{"formula": "Pb₄S₃", "sg": "R3̄m, No. 166", "xc": "r²SCAN+SOC", "remark": "doubtful: it includes the strain energy of another functional's geometry", "formation energy [eV/atom]": -0.4}
{"formula": "Y₂Mn₃RuSi₄", "sg": "P4̄m2, No. 115", "xc": "LDA", "remark": "doubtful: it includes the strain energy of another functional's geometry", "formation energy [eV/atom]": -0.7}
{"formula": "Sr₂Pd₄As₃Pb", "sg": "P4̄m2, No. 115", "xc": "PBEsol", "formation energy [eV/atom]": -0.7}
{"formula": "PtAgRu₆", "sg": "P4/mmm, No. 123", "xc": "PBEsol", "formation energy [eV/atom]": 0.3}
{"formula": "In3S4", "sg": "C2/m", "xc": "PBEsol", "formation energy [eV/atom]": -0.6}
{"formula": "tetradymite (Bi₂STe₂)", "xc": "rev-vdW-DF2", "formation energy [eV/atom]": -0.3}
{"formula": "Mg₂Zn₃S₃Te₂", "sg": "R3m, No. 160", "xc": "MACE-MPA-0 (machine-learned potential)", "formation energy [eV/atom]": -0.9}
{"formula": "HgCd₃Se₃Te", "sg": "P3m1, No. 156", "xc": "PBEsol", "formation energy [eV/atom]": -0.4}
{"formula": "Li4B4TeSSe6", "sg": "P1", "xc": "BEEF-vdW", "formation energy [eV/atom]": -0.5}
{"formula": "W₂AlInS₈", "sg": "C2/m, No. 12", "case": "C2/m ordering, 100% unlike pairs", "xc": "rMS-RPBEl", "remark": "doubtful: it includes the strain energy of another functional's geometry", "formation energy [eV/atom]": -0.4}
{"formula": "CdInAsTe", "sg": "R3m, No. 160", "xc": "LDA", "formation energy [eV/atom]": -0.2}
{"formula": "CaPd5AlGa", "sg": "Cmcm", "xc": "r2SCAN", "formation energy [eV/atom]": -0.7}
{"formula": "Rh₂Cu₃Pt₃", "sg": "C222, No. 21", "xc": "HSE06", "remark": "doubtful: it includes the strain energy of another functional's geometry", "formation energy [eV/atom]": -0.1}
{"formula": "Mn₂Pd₈Ga", "sg": "C2/m, No. 12", "xc": "PBEsol", "remark": "not the ground state", "formation energy [eV/atom]": -0.3}
{"formula": "ZnBe₂S₃", "sg": "Cc, No. 9", "xc": "r2SCAN", "formation energy [eV/atom]": -1.1}
{"formula": "MgCdSn₂O₄", "sg": "Pmm2, No. 25", "xc": "LDA", "remark": "doubtful: it includes the strain energy of another functional's geometry", "formation energy [eV/atom]": -1.6}